Simulation summary

Compound & Space group & Functional & Result & experiment \\
\hline
Mg$_{2}$ZnBeTe$_{4}$ & No. 82 & r²SCAN+rVV10 & density 4.52 g/cm³; energy above competing phases 27 meV/atom; cohesive energy 3.12 eV/atom & - \\
CaGd$_{2}$Mg$_{2}$Si$_{3}$O$_{12}$ & No. 142 & r2SCAN & density 5.06 g/cm³; energy above competing phases -10 meV/atom; cohesive energy 6.43 eV/atom & - \\
PaVO$_{5}$ & No. 28 & r2SCAN & density 6.37 g/cm³; energy above competing phases -30 meV/atom; cohesive energy 6.77 eV/atom & - \\
lanthanum terbium gold arsenide La2TbAu2As4 & P4/nmm & r2SCAN & density 8.76 g/cm³; energy above competing phases 102 meV/atom; states at Fermi level 0.16 per eV per atom & - \\
Ca$_{3}$TeSe$_{2}$ & No. 71 & r²SCAN+rVV10 & density 4.03 g/cm³; energy above competing phases 25 meV/atom; cohesive energy 4.60 eV/atom & - \\
Bi$_{4}$MgO$_{9}$ & No. 13 & r2SCAN & density 8.37 g/cm³; energy above competing phases 68 meV/atom; cohesive energy 3.90 eV/atom & - \\
Nb3Se4 & P63/m & r2SCAN & density 6.41 g/cm³; energy above competing phases -48 meV/atom; cohesive energy 5.23 eV/atom; states at Fermi level 0.46 per eV per atom & - \\
TcCoB & No. 62 & r2SCAN & density 9.53 g/cm³; energy above competing phases 18 meV/atom; cohesive energy 5.96 eV/atom; states at Fermi level 0.67 per eV per atom & - \\
Y$_{2}$Mo$_{3}$O$_{12}$ (yttrium molybdate) & No. 15 & r2SCAN & density 4.80 g/cm³; energy above competing phases -16 meV/atom; cohesive energy 6.21 eV/atom & Y2Mo3O12 (tetragonal, P-421m): density = 4.79 g/cm³ \\
Rb$_{7}$Hg$_{4}$TlTe$_{4}$ & No. 215 & r²SCAN+rVV10 & density 5.85 g/cm³; cohesive energy 2.13 eV/atom & - \\
Cr$_{7}$IrNb$_{8}$O$_{32}$ & No. 2 & r²SCAN+U & density 5.85 g/cm³; energy above competing phases 29 meV/atom & - \\
TaIr3Pd2 & P-3m1 & r2SCAN & density 18.07 g/cm³; energy above competing phases 54 meV/atom; cohesive energy 6.70 eV/atom; states at Fermi level 0.81 per eV per atom & - \\
Li$_{2}$Ba$_{3}$B$_{12}$Se$_{3}$ & No. 115 & r2SCAN & density 4.35 g/cm³; energy above competing phases 55 meV/atom; cohesive energy 5.37 eV/atom & - \\
Cs2Ba4Ag2Au21 & C2/m & r²SCAN+rVV10 & density 12.46 g/cm³; energy above competing phases 37 meV/atom; cohesive energy 3.73 eV/atom; states at Fermi level 0.41 per eV per atom & - \\
ferberite (ferrous tungstate) & No. 13 & r2SCAN & density 7.65 g/cm³; energy above competing phases -8 meV/atom; cohesive energy 6.05 eV/atom & density = 7.5 g/cm³ \\
pyrite-type silicon(IV) oxide & - & r2SCAN & density 4.55 g/cm³; energy above competing phases 546 meV/atom; cohesive energy 5.90 eV/atom & SiO2 (phase not stated): density = 2.65 g/cm³ (crystalline); SiO2 (quartz, P3121): cohesive energy = 1851 kJ/mol, or 6.395 eV per atom (0 K) \\
Sn$_{3}$GeO$_{8}$ & No. 14 & r2SCAN & density 6.79 g/cm³; energy above competing phases 24 meV/atom; cohesive energy 4.87 eV/atom & - \\
KTb$_{3}$Ni$_{8}$As$_{8}$ & No. 123 & r2SCAN & density 7.76 g/cm³; energy above competing phases 56 meV/atom; states at Fermi level 0.44 per eV per atom & - \\
Cu$_{2}$MgRe$_{2}$Cl$_{12}$ & No. 3 & r²SCAN+rVV10 & density 4.09 g/cm³; energy above competing phases 70 meV/atom; cohesive energy 3.50 eV/atom & - \\
HgBe7Te8 & F-43m & r²SCAN+rVV10 & density 5.55 g/cm³; energy above competing phases 43 meV/atom; cohesive energy 3.37 eV/atom & - \\
Th(CO$_{3}$)(OH)$_{2}$ & No. 4 & r²SCAN+rVV10 & density 6.31 g/cm³; cohesive energy 5.91 eV/atom & - \\
AlSb (aluminium antimonide) & No. 136 & r2SCAN & density 3.99 g/cm³; energy above competing phases 77 meV/atom; cohesive energy 3.26 eV/atom & AlSb (zincblende, F-43m): density = 4.3 g/cm³ (300 K), cohesive energy = 694 kJ/mol (298 K, atomization enthalpy from thermochemical data) \\
Th3P4-type Pa$_{3}$As$_{4}$ & - & r2SCAN & density 10.37 g/cm³; energy above competing phases -39 meV/atom; cohesive energy 5.56 eV/atom; states at Fermi level 1.31 per eV per atom & - \\
Rb$_{3}$Sc$_{8}$S$_{12}$ & No. 12 & r²SCAN+rVV10 & density 3.38 g/cm³; energy above competing phases 12 meV/atom; cohesive energy 5.30 eV/atom; states at Fermi level 0.27 per eV per atom & - \\